Computed values

HSE06 hybrid DFT run on ordered Ga0.125Al0.875N [No. 8], interstitial Pd, ordered alloy, chemical potentials referenced to the elemental phases (remark: a lower state may be missing; not converged with the cell's size; a hybrid suits this metal reservoir poorly; not checked against measurements) finished: formation energy for EF in the middle of the band gap = 6.57 eV, favored charge state for the Fermi level at the gap center = 0.00 e, ΔEf(q = 0) with the Fermi energy at the VBM = 6.57 eV
HSE06 hybrid DFT run on BiSbTe3 [P2/m], Mg on Sb's site, an ordered alloy, with the pure elements as reservoirs (remark: an unsure finite-size correction; not checked against measurements) finished: formation energy for EF in the middle of the band gap = -1.70 eV, favored charge state for the Fermi level at the gap center = -1 e, ΔEf(q = -1) with the Fermi energy at the VBM = -1.38 eV
rev-vdW-DF2 with HSE06 band edges run on cristobalite-like GeSe2 [No. 122], Pd at the Ge position, chemical potentials referenced to the elemental phases (remark: not checked against measurements) finished: formation energy for EF in the middle of the band gap = 1.54 eV, favored charge state for the Fermi level at the gap center = -1 e
rev-vdW-DF2 with HSE06 band edges run on luzonite-type Ga0.75Al0.25As, Pb at the Al position, ordered alloy, chemical potentials referenced to the elemental phases (remark: not checked against measurements) finished: formation energy for EF in the middle of the band gap = 2.14 eV, favored charge state for the Fermi level at the gap center = 1 e
rev-vdW-DF2 with HSE06 band edges run on rhombohedral BaTiO3, Nb at the Ti position, chemical potentials referenced to the elemental phases (remark: not checked against measurements) finished: formation energy for EF in the middle of the band gap = 0.02 eV, favored charge state for the Fermi level at the gap center = 1 e
r2SCAN with HSE06 band edges run on HfO2 [P42/nmc], Sr on Hf's site, with the pure elements as reservoirs (remark: not checked against measurements) finished: formation energy for EF in the middle of the band gap = 3.35 eV, favored charge state for the Fermi level at the gap center = -2 e
HSE06 hybrid DFT run on cubic Sc2O3, Ru at the Sc position, substitutional 8a site bonded to 6 O, mean bond length at the site 2.12 Å, atoms exchanged with the pure elemental phases (remark: a hybrid suits this metal reservoir poorly; not checked against measurements) finished: formation energy for EF in the middle of the band gap = 7.34 eV, favored charge state for the Fermi level at the gap center = 0.00 e, ΔEf(q = +2) with the Fermi energy at the VBM = 2.81 eV, ΔEf(q = +1) with the Fermi energy at the VBM = 4.54 eV, ΔEf(q = 0) with the Fermi energy at the VBM = 7.34 eV, ΔEf(q = -1) with the Fermi energy at the VBM = 11.10 eV
rev-vdW-DF2 with HSE06 band edges run on alpha-quartz GeO2, interstitial Au, chemical potentials referenced to the elemental phases (remark: a lower state may be missing; not checked against measurements) finished: formation energy for EF in the middle of the band gap = 1.96 eV, favored charge state for the Fermi level at the gap center = 1 e
rev-vdW-DF2 with HSE06 band edges run on ferroelectric LiTaO3 [No. 161], Pb at the Li position, chemical potentials referenced to the elemental phases (remark: not checked against measurements) finished: formation energy for EF in the middle of the band gap = 3.51 eV, favored charge state for the Fermi level at the gap center = 1 e
r2SCAN with HSE06 band edges run on ordered In0.5Al0.5P [No. 115], Li at the Al position, chemical potentials referenced to the elemental phases (remark: not checked against measurements) finished: formation energy for EF in the middle of the band gap = 1.47 eV, favored charge state for the Fermi level at the gap center = -2 e
rev-vdW-DF2 with HSE06 band edges run on ordered Hf0.5Zr0.5O2 [No. 2], Co at the Hf position, ordered alloy, chemical potentials referenced to the elemental phases (remark: not checked against measurements) finished: formation energy for EF in the middle of the band gap = 8.92 eV, favored charge state for the Fermi level at the gap center = -2 e
rev-vdW-DF2 with HSE06 band edges run on MgZn3Se4 [P-43m], Ge on Mg's site, an ordered alloy, with the pure elements as reservoirs (remark: not checked against measurements) finished: formation energy for EF in the middle of the band gap = 2.91 eV, favored charge state for the Fermi level at the gap center = 1 e